HfAl2O5 (amorphous), reaction Hf-O + NH3 → Hf-NH2 + H-O of one molecule with one Hf-O bond, at one 3.89 Å bond picked for a low transition state, with the attacked Hf bonded to 6 O, and the leaving O to 1 Al and 2 Hf at angles of 64°, 67° and 134° to the bond, with the molecule beside it, before it reacts by r2SCAN+rVV10 (remark: a learned potential made the glass; other bonds change too) -> distance from the attacked Hf to the leaving O 3.84 Å, distance from the attacked Hf to the molecule's N 2.61 Å, distance from the molecule's N to the transferred H 1.02 Å, distance from the leaving O to the transferred H 2.28 Å